Computed values

Q: What does revPBE give for Hf2Sn2S3Te3Se2 (Pm) (remark: doubtful: it includes the strain energy of another functional's geometry)?
A: The mixing enthalpy with respect to Pm Hf2Sn2S3Se5 and Pm Hf2Sn2S3Te5 is 5.983 meV per atom.